DFT results

- reaction Ru(cymene)(tmm)* + O* → Ru(CH2C(CH)CH2)(cymene)* + OH* on Ru(0001), cymene: p-cymene, tmm: trimethylenemethane: optB88-vdW//rev-vdW-DF2 (remark: this method puts whole depositions too far uphill) reaction energy (each species adsorbed separately) -2.17 eV
- bare Mo(110) slab, reaction EtSH → C2H5S* + H* (EtSH = ethanethiol), 1.12 nm² surface unit cell: optB88-vdW//r²SCAN+rVV10 (remark: not checked against measurements) reaction energy (from the separated reactants to the adsorbed products) -3.27 eV